First-principles data

| Formula | Space group | Case | Theory | Remark | Result |
|---|---|---|---|---|---|
| SnGe2N4 | Imma | - | HSE06@PBE | - | theoretical band-gap energy 1.86 eV |
| Ni$_3$Cd$_2$Sn$_2$ | C2/m, no. 12 | - | GGA-PBE | - | formation energy from the elements -0.10 eV/atom |
| perovskite BaZrS$_3$ | Pnma, no. 62 | - | GGA-PBEsol | - | m$_e$* 0.27 m0 |
| C54 TiSi2 | Fddd | (010) surface, 4.1 Å film | GGA-PBEsol | - | D(E) averaged from about 0.2 eV below to about 0.2 eV above E$_F$ 0.731 states/eV per atom |
| L11 PtCu | R-3m | (10-10) surface, 4.7 Å film | vdW-DF-C09 | doubtful: it includes the strain energy of another functional's geometry | surface energy per unit area 2.51 J m-2 |
| WMoTe$_2$S$_2$ | - | free-standing 2D crystal | optB88-vdW | - | work function 5.08 eV |
| (110)-oriented Si-I surface | - | 5.8 Å slab, dangling bonds saturated with H | SCAN | - | ionisation energy 5.10 eV |
| Mg$_2$GeSiN$_4$ | Pc, no. 7 | - | PBE0 | - | theoretical band-gap energy 5.60 eV |
| MgCdS2 | P3m1 | (11-20) surface, 4.1 Å film | GGA-PBE | - | theoretical band-gap energy 2.90 eV |
| ordered InSb$_{0.25}$As$_{0.75}$ | P$\bar{4}$3m, no. 215 | Cd$_{\mathrm{In}}$, doped with 25% cadmium | PBE+D3 | - | theoretical ε(lowest unoccupied) − ε(highest occupied) 0.000 eV |
| C15 ZrZn2 | Fd-3m | neutral B interstitial, 24-atom cell, Zr-rich | DFT-LDA | doubtful: it includes the strain energy of another functional's geometry | energy of formation 0.92 eV |
| (100)-oriented ordered Ge$_{0.5}$Si$_{0.5}$O$_2$ surface | P$\bar{4}$2$_1$m, no. 113 | 8.6 Å thick | GGA-PBE | - | ionisation energy 8.19 eV |
| MoSi$_3$C$_4$ | P3m1, no. 156 | Cu$_{\mathrm{i}}^{0}$, vs. pure elements, 32 atoms/cell | MACE-MPA-0 (machine-learned potential) | - | energy of formation 2.67 eV |
| wurtzite AlP | P63mc | (11-20) surface, 9.7 Å film | GGA-PBEsol | - | EA 4.00 eV |
| ZrSnSe$_4$ | - | Ga$_{\mathrm{Sn}}$ in a sheet, sublattice concentration 1/6 | GGA-PBE | doubtful: it includes the strain energy of another functional's geometry | substitutional energy 0.03 eV |
| half-Heusler MgCuSb | F-43m | Zn substituting for Cu, 1 in 8 | rev-vdW-DF2 | - | D(E) averaged from about 0.4 eV below to about 0.4 eV above E$_F$ 0.168 states/eV per atom |